* KRbCd2F6 (space group Fm-3m): PET-OMat-S (machine-learned potential) compression modulus 55 GPa
* TaZrC₂ (space group P4/mmm): MACE-MPA-0 (machine-learned potential) compression modulus 329 GPa
* LaTeF (space group P4/nmm): GGA-PBEsol compression modulus 76 GPa
* Pt₅Ni₃ (space group Cmm2): MEAM (force field) compression modulus 247 GPa
* EuNiPdAl₉ (space group P6̄m2): SevenNet-l3i5 (machine-learned potential) compression modulus 84 GPa
* bct silicon (space group I4/mmm): DFT-LDA compression modulus 88 GPa [experiment: Si (diamond, Fd-3m): bulk modulus 97.7 GPa (0 K)]
* Sc₂GaAlO₆ (space group R3): SevenNet-0 (machine-learned potential) compression modulus 197 GPa
* SiSn (space group P6₃mc): PET-OMAD-S (machine-learned potential) compression modulus 58 GPa
* TiIr₂Al₃ (space group P3̄m1): MACE-MPA-0 (machine-learned potential) compression modulus 145 GPa
* Ba₂RuPbO₆ (space group P4/mmm): MACE-MPA-0 (machine-learned potential) compression modulus 100 GPa
* CrFeZnTl (space group P4mm): SevenNet-0 (machine-learned potential) (remark: not the ground state) compression modulus 98 GPa
* InBSb2 (space group P3m1): PET-OMat-S (machine-learned potential) compression modulus 48 GPa
* AgCuSn₈ (space group C222): PET-MAD-S 1.6 (machine-learned potential) compression modulus 52 GPa
* scandium arsenide (space group Fm3̄m), lattice fixed to that of ScSb: GGA-PBE compression modulus 32 GPa
* GaBN₂ (space group P6̄m2): rev-vdW-DF2 compression modulus 102 GPa
* BaCaHf2O6 (space group Pm): MACE-MPA-0 (machine-learned potential) (remark: doubtful) compression modulus 142 GPa